DFT results

Mg₂CdZnTe₄ in P-4m2
functional: HSE06
computed energy band gap: 2.35 eV

Mg3Hg2SeTe4 in R3m, -1% biaxial strain in the (0001) plane
functional: HSE06
computed energy band gap: 1.20 eV

C14H24Sn2 in C2/m
functional: HISS
computed energy band gap: 6.10 eV

nickel(II) titanate in R3
functional: r²SCAN
remark: doubtful: two programs disagree under PBEsol
computed energy band gap: 1.47 eV

SnPtS₄ in Imma
functional: SCAN
computed energy band gap: 1.01 eV

CdSnMg2O4 in Pmm2
functional: rev-vdW-DF2
computed energy band gap: 0.19 eV

thallium(I) nitrite in P3₁21, -2.4% biaxial strain parallel to (0001)
functional: r²SCAN
computed energy band gap: 1.60 eV

In₂Al₂NAs₃ in Amm2
functional: optB88-vdW
computed energy band gap: 0.00 eV

Ga₃AlTeSe₃ in P3m1, +1.5% biaxial strain parallel to (0001)
functional: SCAN+rVV10
computed energy band gap: 0.53 eV

Ga₄AlInN₆ in Cmmm, uniaxial strain ∥ [001]: -1.6%
functional: HISS
computed energy band gap: 2.10 eV

Ti₂MoRuN₄ in P-6m2
functional: HISS
computed energy band gap: 0.00 eV

YNiAl3 in Pnma
functional: rVV10
computed energy band gap: 0.00 eV

ScFe₂Ga₄ in I4/mmm, under 2 GPa pressure
functional: r²SCAN
computed energy band gap: 0.00 eV

Co₄VGe in Pmc2₁
functional: PBEsol
computed energy band gap: 0.00 eV

FeCoPd₆ in P4/mmm, under 7.5 GPa pressure
functional: HSE06
computed energy band gap: 0.00 eV

Ag₄Mg₅Tl in P4/mmm, lattice parameters set to Ag₄Mg₅Al values
functional: vdW-DF-cx
computed energy band gap: 0.00 eV